Q: What does rVV10 give for CH3Cl (space group P21/c) (at 4 GPa)?
A: The cell volume per atom is 9.5 Å3/atom.